Computed values

When La₇Se₈ [Fm-3m] is calculated with r2SCAN, the ħω_p (r²SCAN) is 3.27 eV, the electrical resistivity of a square nanowire 8 nm wide at room temperature (r2SCAN) is 55.2 μΩ cm, the electron-phonon resistivity at 77 K in the Ziman approximation is 8.06 μΩ cm, the Drude relaxation time at room temperature (r2SCAN) is 11.1 fs, the r2SCAN relative temperature coefficient of the electron-phonon resistivity, d(ln ρ)/dT, at room temperature is 0.347 % per K and the resistivity anisotropy ρ_max/ρ_min (r2SCAN) is 1.00. We ran the bands' velocities (r²SCAN, with PBEsol's spin-orbit correction) on HfNbC₂ [R-3m] and found that its ħω_p (r²SCAN) is 5.83 eV. We ran r2SCAN on Bi4Sb3Te [Pm] and found that its ħω_p (r²SCAN) is 4.68 eV, its electrical resistivity of a square nanowire 8 nm wide at room temperature (r2SCAN) is 85.5 μΩ cm, its electrical resistivity due to phonon scattering at 77 K, calculated with Ziman's formula and the r2SCAN functional is 22.76 μΩ cm, its Drude relaxation time at room temperature (r2SCAN) is 2.4 fs, its r2SCAN relative temperature coefficient of the electron-phonon resistivity, d(ln ρ)/dT, at room temperature is 0.337 % per K and its resistivity anisotropy ρ_max/ρ_min (r2SCAN) is 2.06. We ran the bands' velocities (r²SCAN, with PBEsol's spin-orbit correction) on ScHf₄N₅ [I4/m] and found that its ħω_p (r²SCAN) is 7.75 eV. When Ba₃Pd₄Sb₄ [C2/m] is calculated with the bands' velocities (r²SCAN, with PBEsol's spin-orbit correction), the ħω_p (r²SCAN) is 2.87 eV. We ran r2SCAN on Zr₂InC MAX phase [P6₃/mmc] and found that its ħω_p (r²SCAN) is 3.84 eV, its electrical resistivity of a square nanowire 8 nm wide at room temperature (r2SCAN) is 22.0 μΩ cm, its electrical resistivity due to phonon scattering at 77 K, calculated with Ziman's formula and the r2SCAN functional is 2.12 μΩ cm, its Drude relaxation time at room temperature (r2SCAN) is 21.3 fs, its r2SCAN relative temperature coefficient of the electron-phonon resistivity, d(ln ρ)/dT, at room temperature is 0.392 % per K and its resistivity anisotropy ρ_max/ρ_min (r2SCAN) is 5.57. When zirconium sulfocarbide MAX phase is calculated with r2SCAN, the ħω_p (r²SCAN) is 3.27 eV, the electrical resistivity of a square nanowire 8 nm wide at room temperature (r2SCAN) is 37.1 μΩ cm, the electrical resistivity due to phonon scattering at 77 K, calculated with Ziman's formula and the r2SCAN functional is 1.31 μΩ cm, the Drude relaxation time at room temperature (r2SCAN) is 28.6 fs, the r2SCAN relative temperature coefficient of the electron-phonon resistivity, d(ln ρ)/dT, at room temperature is 0.435 % per K and the ratio of the resistivity along the least conductive direction to that along the most conductive is 2.08. We ran r2SCAN on Ca₂Pt₇InP₃ [I-4m2] and found that its ħω_p (r²SCAN) is 2.51 eV, its electrical resistivity of a square nanowire 8 nm wide at room temperature (r2SCAN) is 70.3 μΩ cm, its electrical resistivity due to phonon scattering at 77 K, calculated with Ziman's formula and the r2SCAN functional is 13.43 μΩ cm, its Drude relaxation time at room temperature (r2SCAN) is 10.6 fs, its temperature coefficient of the phonon-limited resistivity at room temperature is 0.360 % per K and its resistivity anisotropy ρ_max/ρ_min (r2SCAN) is 6.45.